First-principles data

With HSE, we obtain for La$_{2}$AuCu (space group Pmn2$_{1}$) a theoretical band gap E$_{g}$ of 0.00 eV.